{"compound": "Mg3SnSe4", "space_group": "I-42m", "system": "(100) surface, 6.1 Å film", "method": "HSE06 hybrid DFT", "remark": "doubtful: it includes the strain energy of another functional's geometry", "specific surface energy [J m⁻²]": 0.64}
{"compound": "Hg2SiS4(101)", "space_group": "I-42m", "system": "15.1 Å film", "method": "PET-OMAD-S+D3(BJ) (machine-learned potential)", "specific surface energy [J m⁻²]": 0.40}